Calculated properties

* oxygen vacancy with incorporated sulfur near the interface between amorphous HfO2 and the amorphous In3GaZn2O8 beneath it, 0.1 Å into the amorphous HfO2 from interface 1: HSE06 hybrid DFT (remark: one site in one model; a metastable level; the glass itself may hold the carrier; the defect moves or rebonds away from this site; includes a wider rearrangement of the stack; this method missed its lab check) transition level above valence band of amorphous In3GaZn2O8 (+6/+5) 2.12 eV
* SiHCl3 on fluorinated anatase-phase TiO2(101) with terminal and bridging F densities of 5.2 and 5.2 nm⁻², coverage 0.86 per nm², intact: rev-vdW-DF2//r2SCAN+rVV10 (remark: not checked against measurements) adsorption energy (negative if bound) -0.27 eV
* interstitial H in amorphous In-Si-Zn oxide (In:Si:Zn = 3:1:2), 145-atom sample no. 3, Fermi level at the conduction band minimum, against ½H2: HSE06 hybrid DFT (remark: a learned potential made the glass; not checked against measurements) formation energy at the most stable site (charge +1) -0.91 eV, formation energy at the most stable site (charge -1, counting only the hydride at -1) 0.21 eV, formation energy at the most stable site (charge -1, as a hydroxyl beside two trapped electrons) -0.29 eV
* amorphous InGaZnO4 generated with a cooling rate of 3 K/ps, Zn atom (bonded to 4 O; 3.84 Å from the defect) at an O vacancy with one H 2.2 Å away (charge -1; as H on metal; the missing O was bonded to 2 Ga and 1 Zn; the metals nearest to the vacant site are Ga at 1.6 Å, Ga at 1.6 Å, Zn at 2.1 Å, Ga at 3.2 Å and Zn at 3.4 Å): LAK on r2SCAN geometries (remark: such values missed their lab check; a learned potential made the glass; metals trap two of the electrons, and in HSE06 such forms are almost never as stable as charge +1) quadrupole coupling C_Q of ⁶⁷Zn -22.5 MHz
* wurtzite AlN with Be on 25% of the cation sites and Si on 25% of the cation sites, stress-free, one quasi-random Al24Be12Si12N48 cell, uniform polarization reversal through the layered hexagonal structure: DFT (PBEsol) (remark: not checked against measurements) switching barrier 322.5 meV per formula unit, energy of the reversed state relative to the start, with the dopants left in place 3.7 meV per formula unit, spontaneous polarization (half the charge switched along c) 146.2 μC/cm²
* aqueous [Pt(C3H2O4)(OH)2(H2O)2], octahedral, singlet, ligand bound by 2 carboxyl O; ligand, in any protonation state: malonate: B3LYP-D4/C-PCM with 12 explicit outer waters mean bond length from Pt to the ligand's carboxyl O 2.008 Å, mean bond length from Pt to hydroxide 1.989 Å, mean bond length from Pt to water 2.048 Å, number of hydrogen bonds donated to the outer waters 5, number of hydrogen bonds accepted from the outer waters 5
* sinoite (disilicon dinitride oxide), substitutional B on the Si site neighboring substitutional B on the Si site, charge -1, spin 1/2, about C1 symmetry, nucleus: O with 1 B at 1.47 Å and 1 Si at 1.61 Å, 2.51 Å from the atom with the most spin: HSE06 hybrid DFT net p spin on the atom (in its PAW sphere) 0.022 electrons
* bixbyite yttria, substitutional Si on the Y site neighboring substitutional Ca on the Y site, charge 0, C1 symmetry, local vibrational mode: the 2nd highest of 4, mainly a stretch of O-Si: r2SCAN meta-GGA (remark: its lab check passed, but had no case like this) isotope shift of the harmonic wavenumber (³⁰Si in place of ²⁸Si at the defect's Si) -8.5 cm-1, isotope shift of the harmonic wavenumber (¹⁸O in place of ¹⁶O at an O 1.69 Å from the defect's Si) -20.9 cm-1
* the reaction Al(CH3)3* → Al(CH3)2* + CH3* on Ru(10-15) precovered with 7.4 CH3 per nm², 1.35 nm² cell: optB88-vdW//rev-vdW-DF2 (remark: the same calculation in rev-vdW-DF2 missed its lab check on clean surfaces' barriers; the layer rearranges into a higher form than its reference, and a lower one may exist; any barrier to entering the layer is left out) energy of the transition state relative to the gas-phase reactant -0.85 eV
* Mn at the Σ13 (431)[-111] symmetric tilt grain boundary in bcc Mo, 0.99 solute atoms per nm²: DFT (PBEsol) (remark: the same calculation in r2SCAN missed its lab check) segregation energy from its most stable site in bulk Mo (negative if bound) (most stable site) -0.74 eV
* CH3O(ads) → CH3(ads) + O(ads) on Si-terminated Mo5Si3(110): optB88-vdW//rev-vdW-DF2 (remark: not checked against measurements) reaction energy (each species adsorbed separately) -0.95 eV
* sapphire (aluminum oxide), substitutional Hf on the Al site neighboring substitutional C on the Al site, charge +1, spin 1/2, about C3 symmetry: DD-PBE0 on HSE06 geometries (remark: this charge is never the stable one) net spin on all the Al atoms 0.04 electrons, net spin on all the C atoms 0.69 electrons, net spin on all the Hf atoms 0.00 electrons, net spin on all the O atoms 0.27 electrons